Compound; Space group; Case; Method; Density of states within about 0.2 eV of the Fermi energy [states/eV per atom]; Spin polarization near the Fermi level [%]; Largest local magnetic moment (spin contribution) [μB]
ScZrRuFe; F-43m; (110) surface, 4.5 Å film; PBEsol; 1.579; -48.84; 1.939